Crystal; Space group; Case; Theory; Remark; Result; expt.
Cd2Hg2ZnSe5; Imm2; -; DFT (LDA); -; compression modulus 63 GPa; -
AlS; P63mc, hexagonal; using the GaS cell parameters; r2SCAN+D3(BJ)-ATM; -; static k value 7.3; -
cubic AlP; -; -3% (110) biaxial strain; DFT-PBE; without LO-TO splitting; highest phonon wavenumber at q = 0 (without LO–TO splitting) 452 cm⁻¹; unstrained AlP (zincblende, F-43m): zone-centre TO phonon = 439.4 cm⁻¹ (single crystal)
Pb3MgO4; P4/mmm, tetragonal; -; DFT-PBEsol; doubtful; lattice parameter c 11.16 Å; -
ScInN2; P4/mmm, tetragonal; +1.5% uniaxial deformation along [001]; optB88-vdW; doubtful: the gap is so narrow that the bands may be inverted; electron band mass 0.07 m0; -
InPS4; I-4, tetragonal; -0.75% (100) biaxial strain; DFT-PBEsol; without LO-TO splitting; highest phonon wavenumber at q = 0 (without LO–TO splitting) 545 cm⁻¹; -
MgZnO2; Pmn21, orthorhombic; -3% strain along [010], no Poisson relaxation; HSE06@PBE; -; theoretical energy band gap 3.65 eV; Mg0.5Zn0.5O (alloy): band gap = 4.5 eV (film)
CdAl2SnO6; P-6m2, hexagonal; -; DFT-r2SCAN; -; formation energy -1.78 eV/atom; -
TiVGe2Si2; C2, monoclinic; +2.4% shear deformation between [010] and [100]; DFT-r2SCAN; -; "⟨d_NN⟩ 2.530 Å; shortest Si–neighbor distance in the first coordination shell 2.501 Å; longest Si–neighbour distance in the first coordination sphere 3.276 Å"; -
Sc2In3Al3N8; Cmm2, orthorhombic; -; DFT-PBE; -; "m_h* (harmonic average over directions) 0.820 m0; G_VRH 60.49 GPa; VRH Young's modulus 159.8 GPa; ν_VRH 0.321; longitudinal sound velocity v_l (polycrystalline) 6.902 km/s"; -
rock-salt NaBr; Fm-3m, cubic; at 3 GPa; DFT-r2SCAN; -; theoretical energy band gap 5.41 eV; NaBr (Fm-3m) at ambient pressure: band gap = 7.7 eV (single crystal)
B1 FeO; -; +2% (001) biaxial strain; DFT (LDA); doubtful; "D(E) averaged from about 0.2 eV below to about 0.2 eV above E_F 0.942 states/eV per atom; spin polarization ratio near the Fermi energy -49.99 %"; -